DFT results

Si2CN4 (space group Aea2), interstitial Fe | DD-RSH-CAM | Fe–N nearest-neighbour bond length for charge +3: 2.04 Å | Fe–N nearest-neighbour bond length for charge +2: 2.14 Å | Fe–N nearest-neighbour bond length for charge +1: 2.03 Å | Fe–C nearest-neighbour bond length for charge -1: 2.03 Å | Fe–C nearest-neighbour bond length for charge -3: 2.01 Å | Fe–C nearest-neighbour bond length for charge -4: 2.05 Å